Compound & Space group & System & Method & Calculated minimum direct energy gap [eV] \\
\hline
HfZr2GeO8 & Cmm2 & on the lattice of HfTi2GeO8 & HSE & 4.557 \\
NaCdP & No. 216 & - & rSCAN & 0.494 \\
MgZnGe2P4 & No. 82 & - & AM05 & 1.265 \\
CsAgMgTe2 & No. 119 & - & HSEsol & 2.360 \\